{"formula": "RuPtGa2", "sg": "P4/mmm", "case": "neutral missing Pt atom, 32-atom host supercell, chemical potentials taken from the elemental phases", "xc": "mBEEF", "remark": "doubtful: it includes the strain energy of another functional's geometry", "ΔEf [eV]": 1.55}
{"formula": "Pt2Se3Te", "sg": "P3m1", "case": "neutral Se antisite on the Pt site (site 3 of 4), 36-atom host supercell, chemical potentials taken from the elemental phases", "xc": "vdW-DF-cx", "remark": "doubtful: it includes the strain energy of another functional's geometry", "ΔEf [eV]": 1.18}
{"formula": "TiMn2Sb", "sg": "Fm-3m", "case": "neutral Sb vacancy, 32-atom cell, from the pure elements", "xc": "AM05", "remark": "doubtful: it includes the strain energy of another functional's geometry", "ΔEf [eV]": 3.19}
{"formula": "Ba4Au3Al", "sg": "Pmm2", "case": "neutral Al antisite on the Au site (site 1 of 3), 32-atom host supercell, chemical potentials taken from the elemental phases", "xc": "r2SCAN", "ΔEf [eV]": 1.31}
{"formula": "CsNa2H3", "sg": "Immm", "case": "neutral missing Cs atom, 30-atom host supercell, chemical potentials taken from the elemental phases", "xc": "PBEsol", "ΔEf [eV]": 2.84}
{"formula": "I (iodine)", "sg": "C2", "case": "neutral vacancy (site 1 of 4), 24-atom host supercell, chemical potentials taken from the elemental phases", "xc": "LDA", "remark": "doubtful: it includes the strain energy of another functional's geometry", "ΔEf [eV]": 1.44}
{"formula": "Y2PtPd5", "sg": "Pbam", "case": "neutral Pt-on-Y antisite, 32-atom cell, from the pure elements", "xc": "SevenNet-0 (machine-learned potential)", "ΔEf [eV]": 3.41}
{"formula": "Pt7Ag5", "sg": "P2/m", "case": "neutral Ag antisite on the Pt site (next to 5 Ag and 7 Pt), supercell of 24 atoms, under platinum-rich conditions", "xc": "PBEsol", "ΔEf [eV]": -0.19}